Computed values

LaAc2P3 (Immm) / r2SCAN+rVV10 / conduction-band density-of-states effective mass 0.51 m0 / effective DOS Nc (T = 300 K) 9e+18 per cm³ / spacing of the two lowest CBs 0.69 eV / effective hole mass 0.42 m0 / hole DOS effective mass 1.1 m0 / effective density of states in the valence band at 300 K 3e+19 per cm³
YGaO3 (C2/c) / r²SCAN / conduction-band density-of-states effective mass 0.43 m0 / effective DOS Nc (T = 300 K) 7e+18 per cm³ / spacing of the two lowest CBs 1.78 eV / effective hole mass 2.5 m0 / hole DOS effective mass 2.9 m0 / effective density of states in the valence band at 300 K 1.3e+20 per cm³
MnGa2S4 (I-42m) / r²SCAN / conduction-band density-of-states effective mass 0.35 m0 / effective DOS Nc (T = 300 K) 5.2e+18 per cm³ / energy separation to the next conduction band of the same spin 0.24 eV / effective hole mass 0.94 m0 / hole DOS effective mass 1.8 m0 / effective density of states in the valence band at 300 K 6.2e+19 per cm³
Hf4 Mn1 O24 P6 (R-3) / r2SCAN+U / conduction-band density-of-states effective mass 5.5 m0 / effective DOS Nc (T = 300 K) 3.2e+20 per cm³ / energy separation to the next conduction band of the same spin 0.50 eV / exchange splitting between the conduction band minima of the two spin channels 0.66 eV / effective hole mass 4.4 m0 / hole DOS effective mass 8.0 m0
F3 Gd2 N1 (C2/m) / r²SCAN / conduction-band density-of-states effective mass 7.1 m0 / effective DOS Nc (T = 300 K) 4.7e+20 per cm³ / energy separation to the next conduction band of the same spin 0.00 eV / effective hole mass 2.5 m0 / hole DOS effective mass 6.7 m0 / effective density of states in the valence band at 300 K 4.4e+20 per cm³
MnFe2I6Br2 (P-3) / r2SCAN+U+rVV10 / conduction-band density-of-states effective mass 13 m0 / effective DOS Nc (T = 300 K) 1.2e+21 per cm³ / energy separation to the next conduction band of the same spin 0.05 eV / effective hole mass 1.5 m0 / hole DOS effective mass 2.5 m0 / effective density of states in the valence band at 300 K 1e+20 per cm³
C6 Cr1 Cs2 Fe1 N6 (Fm-3m) / r²SCAN / conduction-band density-of-states effective mass 7.8 m0 / effective DOS Nc (T = 300 K) 5.5e+20 per cm³ / energy separation to the next conduction band of the same spin 0.00 eV / exchange splitting between the conduction band minima of the two spin channels 1.09 eV / effective hole mass 3.4 m0 / hole DOS effective mass 3.6 m0
Au1 Cs4 F2 H1 (P2/m) / r2SCAN+rVV10 / conduction-band density-of-states effective mass 0.75 m0 / effective DOS Nc (T = 300 K) 1.6e+19 per cm³ / spacing of the two lowest CBs 0.55 eV / effective hole mass 11 m0 / hole DOS effective mass 7.9 m0 / effective density of states in the valence band at 300 K 5.6e+20 per cm³
Hg2AsCl2 (C2/m) / r2SCAN+rVV10 / conduction-band density-of-states effective mass 0.48 m0 / effective DOS Nc (T = 300 K) 8.3e+18 per cm³ / spacing of the two lowest CBs 0.59 eV / effective hole mass 1.4 m0 / hole DOS effective mass 2.3 m0 / effective density of states in the valence band at 300 K 8.5e+19 per cm³
C14H10S5 (P-1) / r2SCAN+rVV10 / conduction-band density-of-states effective mass 3.4 m0 / effective DOS Nc (T = 300 K) 1.6e+20 per cm³ / spacing of the two lowest CBs 0.00 eV / effective hole mass 2.2 m0 / hole DOS effective mass 2.5 m0 / effective density of states in the valence band at 300 K 9.7e+19 per cm³
IrPCl2 (P3m1) / r2SCAN+rVV10 / conduction-band density-of-states effective mass 1.1 m0 / effective DOS Nc (T = 300 K) 2.9e+19 per cm³ / spacing of the two lowest CBs 0.85 eV / effective hole mass 3.1 m0 / hole DOS effective mass 17 m0 / effective density of states in the valence band at 300 K 1.8e+21 per cm³
C11H14O3S2 (P2_1) / r2SCAN+rVV10 / conduction-band density-of-states effective mass 11 m0 / effective DOS Nc (T = 300 K) 9.6e+20 per cm³ / spacing of the two lowest CBs 0.00 eV / effective hole mass 4.2 m0 / hole DOS effective mass 4.7 m0 / effective density of states in the valence band at 300 K 2.6e+20 per cm³
Th(C2O4)2·4H2O (C2/c) / r2SCAN+rVV10 / conduction-band density-of-states effective mass 3.1 m0 / effective DOS Nc (T = 300 K) 1.3e+20 per cm³ / spacing of the two lowest CBs 0.16 eV / effective hole mass 7.6 m0 / hole DOS effective mass 14 m0 / effective density of states in the valence band at 300 K 1.3e+21 per cm³
PdGeF6 (P-31c) / r²SCAN / conduction-band density-of-states effective mass 22 m0 / effective DOS Nc (T = 300 K) 2.6e+21 per cm³ / energy separation to the next conduction band of the same spin 0.06 eV / effective hole mass 18 m0 / hole DOS effective mass 26 m0 / effective density of states in the valence band at 300 K 3.4e+21 per cm³
Cd1 S4 Sn1 Tl2 (I-42m) / r2SCAN+rVV10 / conduction-band density-of-states effective mass 0.48 m0 / effective DOS Nc (T = 300 K) 8.3e+18 per cm³ / spacing of the two lowest CBs 1.33 eV / effective hole mass 0.59 m0 / hole DOS effective mass 0.71 m0 / effective density of states in the valence band at 300 K 1.5e+19 per cm³
C13H16N4O2 (P2_12_12) / r2SCAN+rVV10 / conduction-band density-of-states effective mass 7.0 m0 / effective DOS Nc (T = 300 K) 4.7e+20 per cm³ / spacing of the two lowest CBs 0.00 eV / effective hole mass 27 m0 / hole DOS effective mass 20 m0 / effective density of states in the valence band at 300 K 2.2e+21 per cm³